| crystal | symmetry | system | method | remark | result |
|---|---|---|---|---|---|
| CuAlSeS | Cc | - | HSE06 | - | hole mass (harmonic mean over directions) 0.529 m_e |
| ordered Sn₁.₅Si₁.₅N₄ | Pm | - | PBEsol+D3(BJ) | doubtful | hole mass (harmonic mean over directions) 2.192 m_e |
| PbMn₂Br₆ | C2/m | two-dimensional structure, 2 layers | LDA | doubtful | hole mass (harmonic mean over directions) 0.769 m_e |
| GdY3Sc4O12 | Pm | - | HSE06 | - | hole mass (harmonic mean over directions) 0.965 m_e; largest spin moment on one atom 6.928 μB; energy of mixing from GdScO3 and YScO3 in the Pnma structure 0.588 meV/atom |
| Mg3BN3 | P63/m | - | WC | - | hole mass (harmonic mean over directions) 1.934 m_e |
| NaAlSe2 | I-42d | - | r2SCAN | - | hole mass (harmonic mean over directions) 0.637 m_e; shear modulus (Hill average) 10.85 GPa; Young's modulus (Hill average) 29.28 GPa; elastic constant C11 69.28 GPa; elastic constant C12 25.03 GPa; elastic constant C13 28.76 GPa |
| BiSb₃SeTe₅ | Cm | two-dimensional structure, 2 layers | LDA | - | hole mass (harmonic mean over directions) 0.366 m_e |
| Te₂Se | R3m | two-dimensional structure, 2 layers | rVV10 | - | hole mass (harmonic mean over directions) 0.756 m_e |
| BaSrBi₄O₁₂ | C2/m | - | r2SCAN | doubtful | hole mass (harmonic mean over directions) 4.218 m_e |
| Y₃Al₃In₂N₈ | P2/m | - | mBEEF | - | hole mass (harmonic mean over directions) 0.693 m_e |
| Zn₃NiO₄ | Cmmm | - | r2SCAN | not the ground state; doubtful | hole mass (harmonic mean over directions) 0.879 m_e |
| KSnFBr₂ | P2₁/m | - | r2SCAN+D3(BJ) | - | hole mass (harmonic mean over directions) 0.996 m_e |
| NaLi₂Nb₃Rh₃In₃ | Imm2 | - | r2SCAN+SOC | doubtful | hole mass (harmonic mean over directions) 0.344 m_e |
| Zn₂GaPN₄ | Pmn2₁ | - | MGGAC | - | hole mass (harmonic mean over directions) 1.124 m_e |
| 4H-AgI | - | two-dimensional structure, 3 layers | r2SCAN+D3(BJ) | - | hole mass (harmonic mean over directions) 0.556 m_e |
| HfZrPt2GaBi | I-4 | - | PBEsol | - | hole mass (harmonic mean over directions) 0.429 m_e; energy of mixing from Zr2Pt2GaBi and Hf2Pt2GaBi in the I-42d structure -0.454 meV/atom |